At the DD-RSH-CAM level, the ruthenium interstitial in lead zirconate titanate 50/50 (Pb2ZrTiO6) (R3m, no. 160) (remark: a lower state may be missing; less sure for a partly filled d or f shell; this method missed its lab check) shows a trap level Et − Ev (+2/+1) of 2.56 eV, a trap depth Ec − Et (+2/+1) of 1.82 eV, a trap level Et − Ev (+1/0) of 3.19 eV and a donor ionization energy (+1/0) of 1.20 eV.
According to DFT (r2SCAN), the nitrogen interstitial complexed with the carbon interstitial in diamond cubic elemental silicon (lowest-energy configuration for each charge state) has an acceptor ionization energy (0/-1) of 0.59 eV, a rate of change with pressure of ET − EV for the (0/-1) level of -9 meV/GPa and a pressure coefficient of EC − ε(0/-1) of -9 meV/GPa.
According to G0W0@r2SCAN + r2SCAN relaxation energies, an indium dopant on a cerium site in cubic ceric oxide (remark: r2SCAN misplaces the host's 4f levels; may be too deep; the host's gap may be too narrow; the carriers probably lie mostly on the host's atoms; not converged with the cell's size; not checked against measurements) has a trap level Et − Ev (+2/+1) of 0.52 eV.
According to r2SCAN+rVV10, an adatom of O on free-standing monolayer MoS2 (2H) under 2% biaxial compression (remark: such values missed their lab check) has an acceptor ionization energy (0/-1) of 2.28 eV, a trap depth Ec − Et (0/-1) of -0.25 eV and a charge-state transition energy E(0/-1) on the absolute vacuum scale of -3.82 eV.
According to dielectric-dependent range-separated hybrid r2SCAN, Ti-doped 2H-WSe2 monolayer (free-standing) with Ti replacing W and a neighbouring adsorbed H atom (remark: depends on the cell's size; the same atoms are lower as another defect; such values missed their lab check) has a trap level Et − Ev (+1/0) of 0.12 eV, a donor ionization energy (+1/0) of 2.45 eV and a charge-state transition energy E(+1/0) on the absolute vacuum scale of -5.64 eV.
At the r2SCAN+rVV10 level, substitutional Se on the S site in freestanding 1T-SnS2 monolayer (remark: such values missed their lab check) shows a trap level Et − Ev (+2/0) of -0.28 eV, a trap depth Ec − Et (+2/0) of 2.23 eV and a charge-state transition energy E(+2/0) on the absolute vacuum scale of -7.39 eV.
According to DD-r2SCAN, the hydrogen interstitial in zinc-blende indium monophosphide (F-43m, no. 216) (lowest-energy configuration for each charge state) has a trap level Et − Ev (+1/-1) of 1.29 eV, a rate of change with pressure of ET − EV for the (+1/-1) level of -40 meV/GPa and a pressure coefficient of EC − ε(+1/-1) of 128 meV/GPa.
According to DD-r2SCAN, a tellurium dopant on an oxygen site in monoclinic gallium sesquioxide (at the O site with 3 Ga neighbors (average distance 1.91 Å), spin moment 0 μB in the +4 charge state and 1 μB in the +3 charge state) (remark: the same atoms are lower as another defect; one charge is never the lowest (negative U); an unsure charge correction) has a trap level Et − Ev (+4/+3) of 2.58 eV and a trap depth Ec − Et (+4/+3) of 2.96 eV.
At the G0W0@r2SCAN + r2SCAN relaxation energies level, a sulfur dopant on an oxygen site in ferroelectric lithium metatantalate (remark: the host's gap is unsure; not converged with the cell's size; not checked against measurements) shows a trap level Et − Ev (+4/+2) of 2.33 eV and a trap level Et − Ev (+2/0) of 2.77 eV.
At the PBEsol on r2SCAN geometries level, interstitial Cu in amorphous SrTiO3 (ground-state site in each structural model, averaged over models) (remark: not checked against measurements; a learned potential made the glass) shows a trap level Et − Ev (+2/+1) of 0.84 eV.
At the hybrid DFT (HSE06) level, a phosphorus dopant on an oxygen site in α-quartz germanium(IV) oxide (P3_121, no. 152) (remark: an unsure finite-size correction; a charge may not be stable; the host's gap may be too narrow; not checked against measurements) shows a trap level Et − Ev (+5/+4) of 1.30 eV and a trap depth Ec − Et (+5/+4) of 4.56 eV.
At the r2SCAN with HSE06 band edges level, substitutional indium in cubic diamond (carbon) (remark: not converged with the cell's size; a charge may not be stable; an unsure finite-size correction; the host's gap may be too narrow; this method missed its lab check) shows a trap level Et − Ev (+2/+1) of 0.08 eV and a trap depth Ec − Et (+2/+1) of 5.22 eV.
At the PBEsol on r2SCAN geometries level, one Zn atom inserted into a silicon-rich a-SiN:H network containing 13% hydrogen (ground-state site in each structural model, averaged over models) (remark: not checked against measurements; the glass is a bond-switching model) shows a trap level Et − Ev (+2/0) of 0.36 eV.
At the DD-r2SCAN level, a scandium dopant on a silicon site in low quartz (silicon(IV) oxide) (lowest-energy configuration for each charge state) (remark: not checked against measurements) shows an acceptor ionization energy (0/-1) of 3.22 eV, a rate of change with pressure of ET − EV for the (0/-1) level of 11 meV/GPa and a pressure coefficient of EC − ε(0/-1) of 118 meV/GPa.
At the DD-r2SCAN level, substitutional nitrogen in germanium-I (total magnetization (μB): 0 for q = +1, 1 for q = 0) shows a trap level Et − Ev (+1/0) of 0.21 eV and a donor ionization energy (+1/0) of 0.49 eV.
According to rev-vdW-DF2, (SH)_Se in free-standing monolayer InSe (remark: such values missed their lab check) has a trap level Et − Ev (+1/-1) of 1.27 eV, a trap depth Ec − Et (+1/-1) of 0.19 eV and a charge-state transition energy E(+1/-1) on the absolute vacuum scale of -4.89 eV.
At the DFT (r2SCAN) level, the hydrogen interstitial complexed with a strontium dopant on a hafnium site in monoclinic hafnium(IV) oxide (P2_1/c, no. 14) (total magnetization (μB): 1 for q = -2, 0 for q = -3) (remark: one charge is never the lowest (negative U); the pair isn't bound at some charges; this method missed its lab check) shows a trap level Et − Ev (-2/-3) of 2.10 eV and a trap depth Ec − Et (-2/-3) of 2.48 eV.
According to DD-RSH-CAM, As on Zn's site in zinc-blende ZnSe (F-43m) has a trap level Et − Ev (+2/+1) of 0.49 eV, a trap depth Ec − Et (+2/+1) of 2.59 eV, a trap level Et − Ev (+1/0) of 1.99 eV, a donor ionization energy (+1/0) of 1.09 eV, an acceptor ionization energy (0/-1) of 2.55 eV and a trap depth Ec − Et (0/-1) of 0.53 eV. Experiment gives ZnSe (F-43m) a defect level above the valence band of 110 meV (for As, acceptor, approximate value) and a defect level above the valence band of 110 meV (for As, acceptor).
According to r2SCAN with HSE06 band edges, a silicon dopant on a sulfur site in zinc-blende cadmium monosulfide (F-43m, no. 216) (remark: an unsure finite-size correction) has a trap level Et − Ev (+4/+2) of 0.73 eV and a trap depth Ec − Et (+4/+2) of 1.38 eV.
At the r2SCAN+rVV10 + SOC level, substitutional Sn on the W site in freestanding 2H-WS2 monolayer (remark: such values missed their lab check) shows a trap level Et − Ev (-1/-2) of 1.76 eV, a trap depth Ec − Et (-1/-2) of -0.05 eV and a charge-state transition energy E(-1/-2) on the absolute vacuum scale of -3.96 eV.
According to hybrid DFT (HSE06), C on N's site in wurtzite AlN (P63mc) (remark: a charge may not be stable; the host's gap may be too narrow; not checked against measurements) has a trap level Et − Ev (+4/+3) of 0.18 eV, a trap depth Ec − Et (+4/+3) of 5.41 eV, a trap level Et − Ev (+3/+1) of 0.20 eV and a trap depth Ec − Et (+3/+1) of 5.40 eV.
At the G0W0@r2SCAN + r2SCAN relaxation energies level, interstitial Mo in rhombohedral YOF (R-3m) (remark: a lower state may be missing; less sure for a partly filled d or f shell; the host's gap may be too narrow; not converged with the cell's size; not checked against measurements) shows a trap level Et − Ev (+2/+1) of 4.35 eV and a trap level Et − Ev (+1/0) of 5.88 eV.
According to hybrid DFT (HSE06), Sb on Ga's site in InGaZnO4 (P2/m) (with its cations ordered, net spin 0 μB at charge +2 and 1 μB at charge +1) (remark: one charge is never the lowest (negative U)) has a trap level Et − Ev (+2/+1) of 2.71 eV and a trap depth Ec − Et (+2/+1) of 0.31 eV.
At the DD-RSH-CAM level, interstitial Al in HfSiO4 (I41/amd) (remark: a lower state may be missing; the guest may have taken a host atom's site; the carriers may be the host's own; a charge may not be stable; this method missed its lab check) shows a trap level Et − Ev (-1/-3) of 7.82 eV and a trap depth Ec − Et (-1/-3) of 1.04 eV.
According to DD-r2SCAN, a nitrogen dopant on an oxygen site complexed with a nitrogen dopant on an oxygen site in alpha-aluminum(III) oxide (lowest-energy configuration for each charge state) (remark: not checked against measurements) has a trap level Et − Ev (+1/0) of 3.37 eV, a rate of change with pressure of ET − EV for the (+1/0) level of -10 meV/GPa and a pressure coefficient of EC − ε(+1/0) of 61 meV/GPa.
According to G0W0@r2SCAN + r2SCAN relaxation energies, an yttrium dopant on an aluminum site in Al7BN8 (Cm, no. 8) (atomically ordered alloy, substitution at the 4b Wyckoff site, 4 neighbouring N atoms, average site–N distance 1.90 Å) (remark: the carriers may be the host's own; less sure for a partly filled d or f shell; the host's gap may be too narrow; not converged with the cell's size; not checked against measurements) has a trap level Et − Ev (+2/0) of 1.37 eV.
According to hybrid DFT (HSE06), free-standing ML h-BN containing the O_B–H adatom complex (remark: such values missed their lab check) has a trap level Et − Ev (-1/-2) of 6.52 eV and a charge-state transition energy E(-1/-2) on the absolute vacuum scale of -0.04 eV.
According to hybrid DFT (HSE06), single K adatom on a freestanding 1T-ZrS2 monolayer (remark: a shallow level, mostly set by the cell's size; depends on the cell's size; such values missed their lab check) has a trap level Et − Ev (+1/0) of 1.82 eV, a donor ionization energy (+1/0) of 0.24 eV and a charge-state transition energy E(+1/0) on the absolute vacuum scale of -5.29 eV.
At the r2SCAN+rVV10 with HSE06 band edges + a hydrogenic model with r2SCAN's band mass level, a silicon dopant on an arsenic site in diarsenic triselenide (As2Se3) (C2/m, no. 12) (4i lattice site, nearest-neighbour shell of 6 Se atoms, mean separation 2.68 Å) (remark: this method missed its lab check) shows a trap level Et − Ev (+1/0) of 1.06 eV and a donor ionization energy (+1/0) of 0.00 eV.
According to hybrid DFT (HSE06), Fe on Sc's site in ScAl7N8 (Cm) (an ordered alloy) (remark: less sure for a partly filled d or f shell; the host's gap may be too narrow; this method missed its lab check) has a trap level Et − Ev (+1/0) of 0.68 eV, a donor ionization energy (+1/0) of 4.70 eV, an acceptor ionization energy (0/-1) of 3.57 eV and a trap depth Ec − Et (0/-1) of 1.80 eV.
According to DD-RSH-CAM, a silicon dopant on an oxygen site in bixbyite yttrium sesquioxide (remark: the host's gap may be too wide) has a trap level Et − Ev (+5/+4) of 3.63 eV, a trap depth Ec − Et (+5/+4) of 3.45 eV, a trap level Et − Ev (+4/+3) of 4.38 eV, a trap depth Ec − Et (+4/+3) of 2.70 eV, a trap level Et − Ev (0/-2) of 5.94 eV and a trap depth Ec − Et (0/-2) of 1.14 eV.
According to hybrid DFT (HSE06), interstitial Ti in rhombohedral Sb2Te3 (R-3m) (remark: an unsure finite-size correction; a lower state may be missing; spin-orbit coupling matters here, and is left out; less sure for a partly filled d or f shell; a charge may not be stable; this method missed its lab check) has a trap level Et − Ev (+3/+2) of 0.14 eV and a trap depth Ec − Et (+3/+2) of 0.30 eV.